Calculated properties

Compound	Space group	Theory	Remark	Result
BiSb3S6	R3m	PBE+D3(BJ)	-	mean atomic volume 24.1 Å³/atom
AlBNSb	P3m1	SevenNet-0 (machine-learned potential)	without LO-TO splitting	highest optical phonon frequency at Γ 1155 cm^-1
PbZn2	P6_3/mmc	PET-OMAD-S (machine-learned potential)	-	mean atomic volume 19.6 Å³/atom
NbVSi2	Pmmm	DFT (PBE)	-	ρ 5.721 g/cm³; mean nearest-neighbor separation 2.555 Å; lattice constant a 3.426 Å; b-axis lattice constant 3.792 Å; unit-cell parameter c 4.469 Å; avg. NN distance at the Nb site (12 neighbors) 2.767 Å